Simulation summary

formula	space group	case	theory	remark	result
monoclinic Rb2CaZn2SeS3	Cm	-	HSE06	-	effective mass of electrons 0.28 m_0
orthorhombic SnSi3	Imm2	(010) surface, H-capped slab of thickness 6.6 Å	N12-SX	-	calculated smallest valence-to-conduction band gap at the same k-point 1.514 eV
α-lithia	-	As substituting for O (AsO), 1 out of 16	LDA	doubtful: it includes the strain energy of another functional's geometry	substitution energy E_sub 8.4 eV
monoclinic W4Mo2C3	Cm	(010) surface, thickness t = 13.5 Å	HSE06	-	WF 4.6 eV